According to DFT (LDA), HgCd₅S₆ in P3m1, No. 156 (strained +1.12% in shear between [0001] and [112̄0]) has a hole effective mass (harmonic mean over directions) of 0.218 m₀, a strain-induced change in total energy of 0.144 meV per atom and a shear stress of 0.168 GPa.